Calculated properties

Within r2SCAN+rVV10, Cu2SnTe3 [Cc] is found to have a volumetric mass density of 6.16 g cm⁻³, a formation energy with respect to competing phases of 19 meV per atom and an energy of cohesion of 3.36 eV atom⁻¹. As measured, Cu2SnTe3 (cubic, F-43m) has a density of 6.23 g/cm³.

Within DFT (r2SCAN), MgRu [P4/mmm] is found to have a volumetric mass density of 6.63 g cm⁻³, an energy of cohesion of 3.84 eV atom⁻¹ and a density of states at the Fermi level of 0.617 per eV per atom.

Within r2SCAN+U+rVV10, Cs₃Mn₂F₉ [No. 8] is found to have an enthalpy of formation of -2.95 eV atom⁻¹.

Within DFT (PBE), FeCrWO₆ [No. 65] is found to have a largest site-resolved magnetic moment of 3.58 Bohr magnetons, a magnetization of 0.00 T and a lowest energy among non-FM spin configurations, referenced to FM of -143 meV per magnetic atom.

ScCr₂B₄ [No. 71] (spin-unpolarized) was studied in DFT (r2SCAN), where its theoretical energy gap equals 0.00 eV.

Within DFT (r2SCAN), AcCuS₂ [No. 14] is found to have an enthalpy of formation of -1.69 eV atom⁻¹.

SbOCl₂ [No. 2] was studied in r2SCAN+D4, where its volumetric mass density equals 3.56 g cm⁻³.

L12 LiAu₃ was studied in DFT (r2SCAN), where its enthalpy of formation equals -0.36 eV atom⁻¹.